With DFT-r2SCAN, we obtain for Ti3HgN2(0001) surface (P63/mmc) a work function of 3.87 eV.
Calculations on InHfIr2(112) surface (I4/mmm) with DFT-r2SCAN yield a work function of 4.40 eV.
Calculations on Fe3MnZr2(10-17) surface (R-3m) with DFT-r2SCAN yield a work function of 3.62 eV.
With DFT-r2SCAN, we obtain for the (103) surface of Zr2Ga (I4/mcm) a work function of 3.63 eV.
With DFT-r2SCAN, we obtain for the (170) surface of Zr2CuGeSi3 (Cmcm) a work function of 4.32 eV.
Calculations on Pd4SrSi(001) surface (Pnma) with DFT-r2SCAN yield a work function of 3.39 eV.
With r²SCAN+rVV10, we obtain for the (001) surface of SrFeC (P4/nmm) a work function of 3.30 eV.
With DFT-r2SCAN, we obtain for CuFe3(111) surface (Pm-3m) a work function of 4.84 eV.
With DFT-r2SCAN, we obtain for Au5Sc3(112) surface (P4/mmm) a work function of 3.58 eV.
With DFT-r2SCAN, we obtain for FeMnB(011) surface (C2/m) a work function of 4.77 eV.
Calculations on the (001) surface of Li2NiGe2 (I41/amd) (no spin) with DFT-r2SCAN yield a work function of 3.09 eV.
With DFT-r2SCAN, we obtain for Ni2KS2(103) surface (I4/mmm) a work function of 3.91 eV.
Calculations on cubic perovskite NbBaO3(210) surface with DFT-r2SCAN yield a work function of 2.13 eV.
Calculations on CoSc2(321) surface (I4/mcm) with DFT-r2SCAN yield a work function of 3.01 eV.
Calculations on CoTcHf2(211) surface (Fm-3m) with DFT-r2SCAN yield a work function of 3.65 eV.
Calculations on RuRa3O6(111) surface (C2/m) with DFT-r2SCAN yield a work function of 4.38 eV.
Calculations on V2TiC2(010) surface (Immm) with DFT-r2SCAN yield a work function of 4.02 eV.
Calculations on Ni2Ge(0001) surface (P63/mmc) (spin polarisation off) with DFT-r2SCAN yield a work function of 4.44 eV.
Calculations on Hg8Ca(301) surface (I4/mmm) with DFT-r2SCAN yield a work function of 3.84 eV.
Calculations on AlFeMn(10-12) surface (P63/mmc) with DFT-r2SCAN yield a work function of 4.28 eV.
Calculations on Rh3CaB2(21-30) surface (P6/mmm) with DFT-r2SCAN yield a work function of 3.55 eV.
With r²SCAN+rVV10, we obtain for the (103) surface of In2BiSe (I41/amd) a work function of 4.44 eV.
Calculations on the (001) surface of α-Sr2VO4 (I4/mmm) with DFT-r2SCAN yield a work function of 1.98 eV.
With DFT-r2SCAN, we obtain for Mn3Ti2Ge(11-20) surface (P63/mmc) a work function of 3.96 eV.
With DFT-r2SCAN, we obtain for ordered CoGa0.5Al0.5(331) surface (Fm-3m) a work function of 4.68 eV.
With DFT-r2SCAN, we obtain for D019 AlMg3(30-31) surface a work function of 3.76 eV.
With DFT-r2SCAN, we obtain for hexagonal GaPtMn(0001) surface a work function of 3.76 eV.
With DFT-r2SCAN, we obtain for NiNb(110) surface (Cmcm) (spin polarisation off) a work function of 3.69 eV.
With DFT-r2SCAN, we obtain for the (011) surface of Zr3Cr2Ga6 (Pmmn) a work function of 4.28 eV.
With DFT-r2SCAN, we obtain for In2Co3Ge2(010) surface (Immm) a work function of 4.43 eV.
Calculations on Co5CaP3(001) surface (Cmcm) with DFT-r2SCAN yield a work function of 3.09 eV.
Calculations on Zn3PtLi(001) surface (Cmcm) with DFT-r2SCAN yield a work function of 4.04 eV.